Formula  Symmetry  Theory  Result
orthorhombic UTcC₂  Pnma  r2SCAN  elastic constant (C11) 426 GPa; elastic constant (C12) 148 GPa; elastic constant (C13) 202 GPa; elastic constant (C22) 378 GPa; elastic constant (C23) 182 GPa; elastic constant (C33) 474 GPa
orthorhombic LaRu₂GaC  Cmcm  r2SCAN  elastic constant (C44) 40.8 GPa; elastic constant (C55) 80.6 GPa; elastic constant (C66) 54.4 GPa